- MoHf₂Ge₂ [P4/mbm]: HSE06, intrinsic part, bands filled at 300 K spin Hall conductivity σSH from the HSE06 hybrid functional -777 ħ/e S/cm, HSE06 intrinsic SHC for a spin current polarized along its flow direction 101 ħ/e S/cm
- Sn₄SiS₆ [Cc]: HSE06, with r2SCAN's spin-orbit correction theoretical absorber energy bandgap (Eg) in the photodiode 1.64 eV
- ZrCd₂O₄ [P4₃22]: HSE06 hybrid DFT enthalpy of formation -2.12 eV per atom
- HoAsO4 [I41/amd], (100) surface: r2SCAN+rVV10 surface formation energy 0.90 J/m^2